Ni5Zn2B2As (P4/mbm, tetragonal)
functional: DFT (r2SCAN)
magnetic moment per atom: 0.00 Bohr magnetons per atom

Fe12Sb2O21 (P2/c, monoclinic)
functional: r2SCAN+U
magnetic moment per atom: 0.00 Bohr magnetons per atom

bismuth oxyselenide (Bi2O2Se) (I4/mmm, tetragonal)
functional: DFT (r2SCAN)
magnetic moment per atom: 0.00 Bohr magnetons per atom

La3CuON2 (P4/mmm, tetragonal)
functional: DFT (r2SCAN)
magnetic moment per atom: 0.00 Bohr magnetons per atom

HfZnGaAl (Pmmm, orthorhombic)
functional: DFT (r2SCAN)
magnetic moment per atom: 0.00 Bohr magnetons per atom

Sc29S35 (R-3, rhombohedral)
functional: r2SCAN+rVV10
magnetic moment per atom: 0.00 Bohr magnetons per atom

KTiO(OH)3 (R-3c)
functional: hybrid DFT (HSE06)
magnetic moment per atom: 0.00 Bohr magnetons per atom

LiY7Ni7SiF40 (P1, triclinic)
functional: r2SCAN+U
remark: the magnetic order is undecided
magnetic moment per atom: 0.04 Bohr magnetons per atom

HfTiN2I2 (P2/c)
functional: rev-vdW-DF2
magnetic moment per atom: 0.00 Bohr magnetons per atom

NaMo8Sb (P4/nmm, tetragonal)
functional: r2SCAN+rVV10
magnetic moment per atom: 0.00 Bohr magnetons per atom

V3Pd21In8 (Fm-3m, cubic)
functional: DFT (r2SCAN)
magnetic moment per atom: 0.00 Bohr magnetons per atom

Ho2ScNi2 (R-3)
functional: DFT (r2SCAN)
remark: 4f moments left out
magnetic moment per atom: 0.00 Bohr magnetons per atom

Ba2Zn(BO3)F3 (R3m, rhombohedral)
functional: DFT (r2SCAN)
magnetic moment per atom: 0.00 Bohr magnetons per atom

Zn2In2Al3SbN8 (P1, triclinic)
functional: r2SCAN+rVV10
magnetic moment per atom: 0.00 Bohr magnetons per atom

YCu3Ti4O12 (Im-3)
functional: DFT (r2SCAN)
remark: the magnetic order is undecided
magnetic moment per atom: 0.10 Bohr magnetons per atom

SrSn2Bi (P4/mmm, tetragonal)
functional: r2SCAN+rVV10
magnetic moment per atom: 0.00 Bohr magnetons per atom